## amorphous SiO2 with 4.1 OH/nm², reaction O-H* + CoCp2 → O-Co(C5H5)* + CpH (CoCp2 = bis(cyclopentadienyl)cobalt) at a full inhibitor layer of (dimethylamino)trimethylsilane (bound by SiMe3(NMe2) + H* → SiC3H9* + C2H7N; 2.8 per nm²), 1.45 nm² cell, gas at 10 Pa
transition-state theory on HSE06-D3(BJ)//r²SCAN+rVV10 results
remark: not checked against measurements; a higher saddle may lie on the way; a spectator ligand has slipped on or left its metal; from a constrained structure, not a true saddle; one patch of a glass that a learned potential made; the slab has a lower form; with estimated vibrations
log10(r_net / s⁻¹) per site at 150 °C, competing reactions neglected: -34.6
log10(r_net / s⁻¹) per site at 250 °C, competing reactions neglected: -28.2
log10(r_net / s⁻¹) per site at 350 °C, competing reactions neglected: -23.8

## amorphous Si3N4 with 4.3 NH2 and 4.3 NH per nm², reaction Ru(tmm)(CO)3 → Ru(tmm)(CO)2* + CO (Ru(tmm)(CO)3 = tricarbonyl(trimethylenemethane)ruthenium) at a full inhibitor layer of acetic acid (bound by AcOH + NH2* → C2H3O2* + NH3; 4.3 per nm²), 1.16 nm² cell, gas at 10 Pa
transition-state theory on rev-vdW-DF2//r²SCAN+rVV10 results
remark: not checked against measurements; a spectator ligand has slipped on or left its metal; from a constrained structure, not a true saddle; its edge-sharing tetrahedra may be unusually reactive; one patch of a glass that a learned potential made; the constraint may raise the top; the slab has a lower form; the true top may be higher; with estimated vibrations
log10(r_net / s⁻¹) per site at 150 °C, competing reactions neglected: -24.1
log10(r_net / s⁻¹) per site at 250 °C, competing reactions neglected: -19.5
log10(r_net / s⁻¹) per site at 350 °C, competing reactions neglected: -16.4